First-principles data

* BeAg2SiSe4 in No. 82: PET-OMat-S (machine-learned potential) incompressibility 56 GPa
* ScZrRuAg in No. 99: DFT-PBEsol incompressibility 122 GPa
* Sn3Se4 in No. 12: DFT-PBEsol incompressibility 43 GPa
* TaVSi in No. 129: PET-OMat-S (machine-learned potential) incompressibility 200 GPa
* Zn4Cu3Ag in No. 166: SevenNet-0 (machine-learned potential) incompressibility 100 GPa
* Cd4ZnSeTe4 in No. 8: PET-MAD-S 1.6 (machine-learned potential) incompressibility 41 GPa
* Ce3UB3C5 in Pmm2: SevenNet-0 (machine-learned potential) incompressibility 142 GPa
* PtCo2NiGe4 in No. 6: PET-OMat-S (machine-learned potential) incompressibility 145 GPa